DFT results

| compound | symmetry | functional | net magnetic moment μ [μB per atom] |
|---|---|---|---|
| As2S2Zn3 | I4_1/amd | r²SCAN+rVV10 | 0.0 |